r2SCAN + dilute-defect thermodynamics run on calcium disilicide (CaSi2) [R-3m], point defect Si_i (remark: not checked against measurements) finished: effective defect formation energy in the stoichiometric compound at low temperature = 2.43 eV
PBEsol + dilute-defect thermodynamics run on pentatungsten trisilicide (W5Si3) [I4/mcm], point defect W_Si, 4a sublattice of Si (remark: not checked against measurements) finished: effective defect formation energy in the stoichiometric compound at low temperature = 1.60 eV
r2SCAN + dilute-defect thermodynamics run on AlPt [P213], point defect Pt_Al (remark: not checked against measurements) finished: effective defect formation energy in the stoichiometric compound at low temperature = 1.56 eV
RPBE + dilute-defect thermodynamics run on Rh2Si [Pnma], point defect Si_i (remark: not checked against measurements; a host atom left its site as it relaxed; may depend on the cell's size) finished: effective defect formation energy in the stoichiometric compound at low temperature = 3.79 eV